1. PdCs4Te2Br2 (Cmmm), (110) facet: r²SCAN+rVV10 ionization potential (IP) 3.9 eV
2. xenotime YPO4 (I41/amd), (100) facet: r²SCAN ionization potential (IP) 7.5 eV
3. Ba3TiO5 (P4/ncc), (101) surface: r²SCAN+U ionization potential (IP) 4.2 eV
4. LiNaO (P4/nmm), (001) facet: r²SCAN ionization potential (IP) 2.6 eV
5. Cu2Lu2O5 (Pna21), (110) facet: r²SCAN+U+rVV10 ionization potential (IP) 4.7 eV
6. Ti3PbO7 (P21/m), (100) facet: r²SCAN ionization potential (IP) 5.7 eV
7. AlGaZnGeN4 (P21), (001) facet: r²SCAN ionization potential (IP) 6.1 eV
8. ordered CdIBr0.5Cl0.5 (Cmc21), (010) facet: r²SCAN ionization potential (IP) 6.6 eV
9. W2Al3Bi3Se13 (P312), (0001) facet: r²SCAN+rVV10 ionization potential (IP) 6.1 eV
10. SnO (P4/ncc), (001) facet: r²SCAN+rVV10 ionization potential (IP) 5.5 eV; vs measured: SnO (P4/nmm): ionisation energy 4.65 eV (film, p-type, measured in air, photoelectron spectroscopy in air)
11. LiCu2TaSe4 (P-42m), (001) surface: r²SCAN ionization potential (IP) 3.8 eV
12. Ta2TiO7 (P-1), (001) facet: r²SCAN ionization potential (IP) 6.8 eV
13. TiMgN2 (Fd-3m), (100) facet: r²SCAN ionization potential (IP) 4.4 eV
14. Al4Lu2Ba6O15 (P2/c), (101) facet: r²SCAN ionization potential (IP) 4.1 eV
15. Pt2TlS3 (P-3m1), (0001) facet: r²SCAN+rVV10 ionization potential (IP) 5.2 eV
16. Ga3RbO5 (P212121), (011) facet: r²SCAN ionization potential (IP) 5.8 eV